AlCl3* → AlCl2* + Cl* on Al/Sc-terminated Al3Sc(111) with 4.3 preadsorbed N(CH3)2 per nm², 1.16 nm² cell | harmonic transition-state theory on r²SCAN+rVV10//rev-vdW-DF2 (remark: the same calculation in rev-vdW-DF2 missed its lab check on clean surfaces' barriers; the saddle has no imaginary mode on a rigid slab; the surface itself rearranges; may be too fast, as any rise to the separated fragments isn't counted) | base-10 logarithm of the reaction probability per incident gas molecule at 300 °C, if not blocked by the layer: 0.0
reaction SiH3CH3* → SiH2CH3* + H* on Si-terminated IrSi(011) (axes b < a < c) precovered with 2.5 CH2CHCH2 per nm², surface cell area 1.57 nm² | harmonic transition-state theory on r²SCAN+rVV10//rev-vdW-DF2 (remark: the same calculation in rev-vdW-DF2 missed its lab check on clean surfaces' barriers; any barrier to entering the layer is left out) | base-10 logarithm of the reaction probability per incident gas molecule at 300 °C, if not blocked by the layer: -3.1
reaction Mo((CH3)3CN)2Cl2* → Mo(CH3C(CH2)(CH3)N)((CH3)3CN)Cl2* + H* on Mo(110) precovered with 3.4 C2H5 per nm², surface cell area 1.75 nm² | harmonic transition-state theory on optB88-vdW//rev-vdW-DF2 (remark: the same calculation in rev-vdW-DF2 missed its lab check on clean surfaces' barriers; may be too fast, as any rise to the separated fragments isn't counted) | base-10 logarithm of the reaction probability per incident gas molecule at 300 °C, if not blocked by the layer: 0.0
the reaction Al(EtCp)(CH3)2* → Al(EtCp)(CH3)* + CH3* on Al/Ru-terminated RuAl(110) | harmonic transition-state theory on optB88-vdW//rev-vdW-DF2 (remark: the same calculation in rev-vdW-DF2 missed its lab check on barriers) | log10 of the reactive sticking coefficient at 300 °C: 0.0
the reaction Mo((CH3)3CN)2(N(CH3)2)2* → Mo((CH3)3CN)2(N(CH3)2)* + N(CH3)2* on Si-terminated tetragonal MoSi2(112) precovered with 4.8 Cl per nm², 1.65 nm² cell | harmonic transition-state theory on rev-vdW-DF2 (remark: this method missed its lab check on clean surfaces' barriers; the surface itself rearranges; the layer rearranges into a higher form than its reference, and a lower one may exist; any barrier to entering the layer is left out; may be too fast, as any rise to the separated fragments isn't counted) | base-10 logarithm of the reaction probability per incident gas molecule at 300 °C, if not blocked by the layer: -8.6
surface reaction SiHCl$_3$* → SiCl$_3$* + H* on the silicon-terminated (111) face of C54-phase TiSi$_2$ at an initial CH$_3$ coverage of 8.8 per nm², surface cell area 1.36 nm² | harmonic transition-state theory on r²SCAN+rVV10//rev-vdW-DF2 (remark: the same calculation in rev-vdW-DF2 missed its lab check on clean surfaces' barriers; the barrier may be too high, as the path starts above the reactants' lowest state; the surface itself rearranges; the layer rearranges into a higher form than its reference, and a lower one may exist; may include a further rebuilding of the surface; a lower path, on which other bonds change too, may exist; the barrier may be too low, as DFT didn't follow the whole path; may be too fast, as any rise to the separated fragments isn't counted) | base-10 logarithm of the reaction probability per incident gas molecule at 300 °C, if not blocked by the layer: -15.2
cleavage of SiH$_3$Cl* into SiH$_3$* + Cl* on a CoSi$_2$(111) slab terminated by Si and pre-covered by 3.4 acac per nm², 1.49 nm² cell, acac: acetylacetonate | harmonic transition-state theory on RPBE//rev-vdW-DF2 (remark: the layer has a lower arrangement that the search missed; the surface itself rearranges; the layer rearranges into a higher form than its reference, and a lower one may exist; only an estimate, as no saddle converged) | base-10 logarithm of the reaction probability per incident gas molecule at 300 °C, if not blocked by the layer: -19.1
bond scission in Al(CH$_3$)$_2$Cl* to give Al(CH$_3$)Cl* and CH$_3$* on Al-terminated Al$_3$Ta(110) with a pre-existing Cl adlayer of 8.6 atoms per nm², surface cell area 1.4 nm² | harmonic transition-state theory on r²SCAN+rVV10//rev-vdW-DF2 (remark: the same calculation in rev-vdW-DF2 missed its lab check on clean surfaces' barriers; the layer has a lower arrangement that the search missed; the surface itself rearranges; may include a further rebuilding of the surface; no saddle, and the path may rise further; may be too fast, as any rise to the separated fragments isn't counted) | base-10 logarithm of the reaction probability per incident gas molecule at 300 °C, if not blocked by the layer: -12.5
splitting of surface-bound HCHO into surface-bound HCO and one hydrogen adatom on ruthenium (0001) precovered with methylcyclopentadienyl at an areal density of 1.9 nm⁻², surface cell area 1.59 nm² | harmonic transition-state theory on RPBE//rev-vdW-DF2 (remark: any barrier to entering the layer is left out) | base-10 logarithm of the reaction probability per incident gas molecule at 300 °C, if not blocked by the layer: -0.1
reaction Ni(CH2CHCH2)(Cp)* → Ni(CH2CHCH)(Cp)* + H* on Ni/Si-terminated NiSi(111) precovered with 2.6 H per nm², surface cell area 1.16 nm² | harmonic transition-state theory on r²SCAN+rVV10//rev-vdW-DF2 (remark: the same calculation in rev-vdW-DF2 missed its lab check on clean surfaces' barriers; the surface itself rearranges; the layer rearranges into a higher form than its reference, and a lower one may exist; may be too fast, as any rise to the separated fragments isn't counted) | base-10 logarithm of the reaction probability per incident gas molecule at 300 °C, if not blocked by the layer: -2.2
bond scission in SiH$_3$N(CH$_3$)$_2$* to give N(CH$_3$)$_2$* and SiH$_3$* on Si-terminated Mo$_3$Si(110) with a pre-existing Mo adlayer of 17.7 atoms per nm², surface cell area 1.35 nm² | harmonic transition-state theory on optB88-vdW//rev-vdW-DF2 (remark: the same calculation in rev-vdW-DF2 missed its lab check on clean surfaces' barriers; may be too fast, as any rise to the separated fragments isn't counted; further bonds break past the saddle) | log10 of the reactive sticking coefficient at 300 °C: 0.0
the reaction Ir(C2H4)2(acac)* → Ir(CH3C(O)CC(CH3)O)(C2H4)2* + H* on Ir(211) precovered with 7.7 NH per nm², 1.82 nm² cell, acac: acetylacetonate | harmonic transition-state theory on RPBE//rev-vdW-DF2 (remark: the barrier may be far too high, as the path may not begin at the reactant's lowest pose; may be too fast, as any rise to the separated fragments isn't counted) | base-10 logarithm of the reaction probability per incident gas molecule at 300 °C, if not blocked by the layer: -38.1
(CH3)2NNH2* → N(CH3)2* + NH2* on Rh(111) precovered with 9.9 F atoms/nm², 1.01 nm² cell | harmonic transition-state theory on r²SCAN+rVV10//rev-vdW-DF2 (remark: the same calculation in rev-vdW-DF2 missed its lab check on clean surfaces' barriers; the barrier may be too high, as the path starts above the reactants' lowest state; any barrier to entering the layer is left out; the slab's lower magnetic state isn't used; may be too fast, as any rise to the separated fragments isn't counted) | base-10 logarithm of the reaction probability per incident gas molecule at 300 °C, if not blocked by the layer: 0.0
surface reaction SiH$_2$I$_2$* → SiH$_2$I* + I* on silicon-terminated NbSi$_2$(10$\bar{1}$2) precovered with 7.8 CH$_3$O/nm², surface cell area 1.53 nm² | harmonic transition-state theory on RPBE//rev-vdW-DF2 (remark: the saddle has no imaginary mode on a rigid slab; the surface itself rearranges; the layer rearranges into a higher form than its reference, and a lower one may exist; any barrier to entering the layer is left out) | base-10 logarithm of the reaction probability per incident gas molecule at 300 °C, if not blocked by the layer: -51.0
surface reaction SiH$_3$N(CH$_3$)$_2$* → SiH$_2$N(CH$_3$)$_2$* + H* on silicon-terminated TaSi$_2$(10$\bar{1}$2) precovered with 3.9 N(CH$_3$)$_2$/nm², surface cell area 1.53 nm² | harmonic transition-state theory on r²SCAN+rVV10//rev-vdW-DF2 (remark: the same calculation in rev-vdW-DF2 missed its lab check on clean surfaces' barriers; the layer rearranges into a higher form than its reference, and a lower one may exist; any barrier to entering the layer is left out; no saddle, as the path falls straight to the products; may be too fast, as any rise to the separated fragments isn't counted) | base-10 logarithm of the reaction probability per incident gas molecule at 300 °C, if not blocked by the layer: -1.3
reaction Cu(P(CH3)3)(Cp)* → Cu(P(CH3)3)* + (Cp)* on Al-terminated θ-CuAl2(001) precovered with 2.7 CH3CH(CH2)CH3 per nm², surface cell area 1.83 nm² | harmonic transition-state theory on optB88-vdW//rev-vdW-DF2 (remark: the same calculation in rev-vdW-DF2 missed its lab check on clean surfaces' barriers; the saddle has no imaginary mode on a rigid slab; the surface itself rearranges; the layer rearranges into a higher form than its reference, and a lower one may exist; the search may have missed a lower arrangement of the layer; may be too fast, as any rise to the separated fragments isn't counted) | base-10 logarithm of the reaction probability per incident gas molecule at 300 °C, if not blocked by the layer: 0.0
SiH$_2$I$_2$* → SiH$_2$I* + I* on CoSi(100) (Co/Si-terminated) with 0.6 nm⁻² of preadsorbed 1,4-diisopropyl-1,4-diazabutadiene, 1.56 nm² cell, iPr-dad: 1,4-diisopropyl-1,4-diazabutadiene | harmonic transition-state theory on r²SCAN+rVV10//rev-vdW-DF2 (remark: the same calculation in rev-vdW-DF2 missed its lab check on clean surfaces' barriers; the slab's lower magnetic state isn't used) | base-10 logarithm of the reaction probability per incident gas molecule at 300 °C, if not blocked by the layer: 0.0
the reaction SiH2I2* → SiHI2* + H* on Si-terminated tetragonal WSi2(112) precovered with 14.5 Si per nm², 1.24 nm² cell | harmonic transition-state theory on optB88-vdW//rev-vdW-DF2 (remark: the same calculation in rev-vdW-DF2 missed its lab check on clean surfaces' barriers; the surface itself rearranges; the layer rearranges into a lower form than its reference; the search may have missed a lower arrangement of the layer) | log10 of the reactive sticking coefficient at 300 °C: 0.0
surface reaction TiBr$_4$* → TiBr$_3$* + Br* on aluminum-terminated Al$_3$Ti(110) precovered with 7.1 CH$_3$/nm², surface cell area 1.4 nm² | harmonic transition-state theory on rev-vdW-DF2 (remark: this method missed its lab check on clean surfaces' barriers; the layer has a lower arrangement that the search missed; the search may have missed a lower arrangement of the layer; the layer is metastable; getting through the layer probably has a higher barrier; may be too fast, as any rise to the separated fragments isn't counted) | base-10 logarithm of the reaction probability per incident gas molecule at 300 °C, if not blocked by the layer: -12.0
dissociation of adsorbed Al(CH$_3$)$_3$ into adsorbed Al(CH$_3$)$_2$ and CH$_3$ on the Al/Co-terminated CoAl(110) surface bearing 6.6 Cl atoms per nm², surface cell area 0.91 nm² | harmonic transition-state theory on optB88-vdW//rev-vdW-DF2 (remark: the same calculation in rev-vdW-DF2 missed its lab check on clean surfaces' barriers; the saddle has no imaginary mode on a rigid slab; the layer rearranges into a higher form than its reference, and a lower one may exist; any barrier to entering the layer is left out; DFT didn't follow the whole path) | base-10 logarithm of the reaction probability per incident gas molecule at 300 °C, if not blocked by the layer: -5.2
surface reaction Si$_3$H$_8$* → SiH$_3$SiHSiH$_3$* + H* on silicon-terminated NiSi$_2$(111) precovered with 7.8 CO/nm², surface cell area 1.15 nm² | harmonic transition-state theory on rev-vdW-DF2 (remark: this method missed its lab check on clean surfaces' barriers; the layer has a lower arrangement that the search missed; counts from the reactant's rearranged layer; the top may be too high, as its layer is in a higher form than the reactant's; the layer is metastable) | base-10 logarithm of the reaction probability per incident gas molecule at 300 °C, if not blocked by the layer: -5.1